DFT results

formula & case & theory & remark & quadrupole coupling C_Q of ¹⁷O [MHz] \\
\hline
a-InGaZnO4 cooled at a rate of 270 × 10¹² K/s & O atom (bonded to 2 In and 1 Zn; 3.64 Å from the defect) at interstitial H (charge -1; as a hydroxyl; nearest metals Ga at 2.4 Å, In at 2.6 Å, In at 2.6 Å, Zn at 3.0 Å and Ga at 3.2 Å) & LAK on r2SCAN geometries & such values missed their lab check; a learned potential made the glass; it may ionize in a larger cell; metals trap two of the electrons, and in HSE06 such forms are almost never as stable as charge +1; includes a lasting rearrangement of the glass & 4.21 \\